Task: estimate the DFT-PBEsol result for ScAlO3 (C2/m, no. 12) (remark: doubtful).
Answer: hole mass (harmonic mean over directions) 2.181 m_e